Simulation summary

FrLiZnSe₂ [I-4m2, #119]; r2SCAN+rVV10 shifted to the HSE06 gap; lowest photon energy with direct absorption coefficient α_dir ≥ 1 μm⁻¹: 2.84 eV; computed blueshift of the absorption onset from the bandgap: 0.05 eV; lowest photon energy with direct absorption coefficient α_dir ≥ 10 μm⁻¹: 3.82 eV; coefficient of direct absorption for 589 nm light: 0.00 per μm; ideal PCE at 0.5 μm absorber thickness (direct transitions only): 6.4 %
LaCu₃Se₃ [R-3, #148]; r²SCAN; electron effective mass in the ab plane: 0.93 m_e; electron m* (∥ c): 0.81 m_e
DyAgPb [P6₃mc, #186]; HSE06 (remark: 4f levels left out); computed VBM–CBM gap: 0.00 eV
Li₂TaNbO₆ [P4mm, #99]; r²SCAN; compression modulus: 135 GPa
MgAg [Pnma, #62]; r²SCAN; Ag 4d PDOS per atom integrated over occupied states: 9.9; normalized first moment of the occupied Ag 4d projected density of states about EF: -5.32 eV
Y8Zn2S [C2/m]; r²SCAN; average volume of yttrium atoms by Bader partitioning: 26.2 Å³; average volume of zinc atoms by Bader partitioning: 35.5 Å³; average volume of sulfur atoms by Bader partitioning: 27.2 Å³
Sr₄InGa₃ [Pmm2, #25]; r²SCAN; 450 nm reflectance: 44 %; 550 nm reflectance: 44 %; 633 nm reflectance: 44 %; 650 nm reflectance: 45 %
Ti₂AlN [P6₃/mmc, #194]; r²SCAN; interband contribution to ε2 at 3 eV: 14; interband contribution to ε2 at 5 eV: 15